Computed values

[transition-state theory on optB88-vdW//r2SCAN+rVV10] O-covered TiN(111) (1 ML O in the sites the next N layer would occupy), 1/3 of the O carrying H, reaction O-H* + MoOF4 → O-MoOF3* + HF, 0.93 nm² cell, gas at 10 Pa (remark: r2SCAN+rVV10 missed its lab check on sticking probabilities; with estimated vibrations): log10 of the reverse rate constant in s⁻¹ at 250 °C = 12.7, lg of the reactive collision probability at the surface at 250 °C = 0.0
[transition-state theory on optB88-vdW//r2SCAN+rVV10] a-HfO2 with an OH site density of 6.7 sites/nm², reaction O-H* + Si(nPr)(OMe)3 → O-Si(nPr)(OMe)2* + MeOH (Si(nPr)(OMe)3 = trimethoxy(propyl)silane), 1.19 nm² cell, gas at 10 Pa (remark: r2SCAN+rVV10 missed its lab check on sticking probabilities; one patch of a glass that a learned potential made; other bonds change too): log10 of the reverse rate constant in s⁻¹ at 250 °C = 3.9
[transition-state theory on ωB97M-V//r2SCAN+rVV10] m-ZrO2(-111) hydroxylated with 4.5 bridging OH nm⁻², reaction O-H* + Si(nPr)(OMe)3 → O-Si(nPr)(OMe)2* + MeOH (Si(nPr)(OMe)3 = trimethoxy(propyl)silane), 1.33 nm² cell, gas at 10 Pa (remark: r2SCAN+rVV10 missed its lab check on sticking probabilities): log10 of the reverse rate constant in s⁻¹ at 250 °C = 8.4, lg of the reactive collision probability at the surface at 250 °C = 0.0
[transition-state theory on optB88-vdW//r2SCAN+rVV10] clean Mo(110) surface, reaction C5H7O2* + H2O → Hacac + OH* at a full inhibitor layer of acetylacetone (enol) (bound by Hacac → C5H7O2* + ½ H2; 3.3 per nm²), 1.54 nm² cell, gas at 10 Pa (remark: r2SCAN+rVV10 missed its lab check on layers' densities and losses; a higher saddle may lie on the way; the reference surface relaxed to a lower form; with estimated vibrations): log10 of the reverse rate constant in s⁻¹ at 250 °C = 10.7, lg of the reactive collision probability at the surface at 250 °C = -12.0
[transition-state theory on optB88-vdW//r2SCAN+rVV10] clean Cu(111) surface, reaction HfCp(NMe2)3 → C11H22HfN3* + H* (by C-H scission; HfCp(NMe2)3 = (cyclopentadienyl)tris(dimethylamido)hafnium) at a full inhibitor layer of CF3COOH (bound by CF3COOH → C2O2F3* + ½ H2; 6.1 per nm²), less one molecule per cell,, 1.48 nm² cell, gas at 10 Pa (remark: not checked against measurements; a product has no bond to the surface, and might desorb; an unconfirmed saddle; the inhibitors move aside, over an unknown barrier; with estimated vibrations): log10 of the reverse rate constant in s⁻¹ at 250 °C = -1.5
[transition-state theory on optB88-vdW//r2SCAN+rVV10] clean W(110) surface, reaction HfCp2Me2 → Hf(C5H5)2Me* + Me* (HfCp2Me2 = bis(cyclopentadienyl)dimethylhafnium), 1.13 nm² cell, gas at 10 Pa (remark: r2SCAN+rVV10 missed its lab check on sticking probabilities): log10 of the reverse rate constant in s⁻¹ at 250 °C = 4.6
[transition-state theory on HSE06-D3(BJ)//r2SCAN+rVV10] a-SiO2 with an OH site density of 4.1 sites/nm², reaction O-H* + InCp → O-In* + CpH (InCp = (cyclopentadienyl)indium), 1.45 nm² cell, gas at 10 Pa (remark: r2SCAN+rVV10 missed its lab check on sticking probabilities; one patch of a glass that a learned potential made; the slab has a lower form): log10 of the reverse rate constant in s⁻¹ at 250 °C = 7.1, lg of the reactive collision probability at the surface at 250 °C = -2.3
[transition-state theory on r2SCAN+rVV10] clean Ru(0001) surface, reaction [C4H8O3P]H* + RuO4 → [C4H8O3P]ORuO2(OH)* at a full inhibitor layer of butylphosphonic acid (bound by BuPO3H2 → PC4H10O3* + ½ H2; 5.7 per nm²), 1.57 nm² cell, gas at 10 Pa (remark: not checked against measurements; each molecule is taken to wait as the bound ion; the reference layer relaxed to a lower form; with estimated vibrations): log10 of the reverse rate constant in s⁻¹ at 250 °C = -5.3, lg of the reactive collision probability at the surface at 250 °C = -6.7
[transition-state theory on ωB97M-V//r2SCAN+rVV10] a-Si3N4 with 4.3 NH2/nm² and 4.3 NH/nm², reaction N-H* + Hf(MeCp)2Me2 → N-Hf(MeCp)2Me* + CH4 (Hf(MeCp)2Me2 = dimethylbis(methylcyclopentadienyl)hafnium) at a full inhibitor layer of acetylacetone (enol) (bound by Hacac + NH2* → C5H7O2* + NH3; 3.4 per nm²), less one molecule per cell,, 1.16 nm² cell, gas at 10 Pa (remark: not checked against measurements; a spectator ligand has slipped on or left its metal; its edge-sharing tetrahedra may be unusually reactive; one patch of a glass that a learned potential made; the slab has a lower form; with estimated vibrations): log10 of the reverse rate constant in s⁻¹ at 250 °C = 5.2
[transition-state theory on r2SCAN+rVV10] a-Al2O3 with an OH site density of 7.2 sites/nm², reaction O-H* + Mo(PhEt)2 → O-Mo(PhEt)(PhEt·H)* (Mo(PhEt)2 = bis(ethylbenzene)molybdenum) at a full inhibitor layer of (dimethylamino)trimethylsilane (bound by SiMe3(NMe2) + H* → SiC3H9* + C2H7N; 2.7 per nm²), 1.11 nm² cell, gas at 10 Pa (remark: not checked against measurements; a spectator ligand has slipped on or left its metal; one patch of a glass that a learned potential made; the slab has a lower form; with estimated vibrations): log10 of the reverse rate constant in s⁻¹ at 250 °C = 4.8
[transition-state theory on r2SCAN+rVV10] bare C54-TiSi2(001) slab, reaction Ru(chd)(CO)3 → Ru(chd)(CO)2* + CO* (with further changes of bonds; Ru(chd)(CO)3 = tricarbonyl(1,3-cyclohexadiene)ruthenium), 1.57 nm² cell, gas at 10 Pa (remark: this method missed its lab check on sticking probabilities; other bonds change too; the slab has a lower form; with estimated vibrations): log10 of the reverse rate constant in s⁻¹ at 250 °C = 0.8, lg of the reactive collision probability at the surface at 250 °C = 0.0
[transition-state theory on HSE06-D3(BJ)//r2SCAN+rVV10] native oxide of Co metal (wurtzite CoO(0001) model, 5.7 bridging OH groups per nm²), reaction pyridine → C5H4N* + H* (by C-H scission), 1.40 nm² cell, gas at 10 Pa (remark: r2SCAN+rVV10 missed its lab check on sticking probabilities; a lower path may exist; other bonds change too): log10 of the reverse rate constant in s⁻¹ at 250 °C = 7.1
[transition-state theory on optB88-vdW//r2SCAN+rVV10] AlN(0001), with NH2 on three in four of the top Al atoms and NH3 on the rest, reaction N-H* + Mo(NMe2)4 → N-Mo(NMe2)3* + HNMe2 (Mo(NMe2)4 = tetrakis(dimethylamido)molybdenum), 1.00 nm² cell, gas at 10 Pa (remark: r2SCAN+rVV10 missed its lab check on sticking probabilities; a lower path may exist; a structure isn't fully relaxed; crowded by its periodic images; its electronic state is in doubt; the polar slab has an unscreened field): log10 of the reverse rate constant in s⁻¹ at 250 °C = -2.9